Sc2Zr5O13 [R3]
functional: r2SCAN meta-GGA
bulk elastic modulus: 211 GPa

K2Ba2O3 [R-3m]
functional: r2SCAN meta-GGA
ε_∞ (r2SCAN): 3.48

GeAs3S6 [R3]
functional: rev-vdW-DF2
ρ: 3.39 g/cm³
E_hull (compound itself excluded from the hull): 84 meV/atom
DOS(E_F): 0.36 per eV per atom

LaNb3O9 [C2/m]
functional: r2SCAN+rVV10
mean atomic volume: 14 Å³/atom

Sr4As2O [I4/mmm]
functional: r2SCAN meta-GGA
bulk elastic modulus: 51 GPa

MnFe [Pm-3m]
functional: r2SCAN meta-GGA
reflectance at a wavelength of 58.4 nm from time-dependent density functional theory: 10.5 %
reflectance at a wavelength of 30.4 nm from time-dependent density functional theory: 0.52 %
TDDFT absorption depth at 58.4 nm: 8.4 nm
TDDFT absorption depth at 30.4 nm: 21.9 nm

Sr2Ga (101) [Pnma]
functional: GGA-PBEsol
surface energy per unit area: 0.6 J/m2

Mg2Sn2AsP3 (30-1) [C2]
functional: r2SCAN+rVV10
ionization potential (IP): 5.3 eV